Simulation summary

crystal; symmetry; method; result
B2 TmIr; -; DFT (r2SCAN); rigidity modulus 41 GPa
SrYO; C2/m; r²SCAN+rVV10; "ρ_calc 3.29 g/cm3; decomposition energy ΔE_d (compound minus competing phases) 77 meV per atom; cohesion energy 5.15 eV per atom; Fermi-level density of states 0.68 per eV per atom"